Simulation summary

HgTl$_2$SiSe$_4$ [No. 121] was studied in MN12-SX, where its computed minimum direct energy gap equals 1.855 eV.
Within HSE06, Ba3Hf2TiO9 [P-3m1] is found to have a computed minimum direct energy gap of 4.410 eV.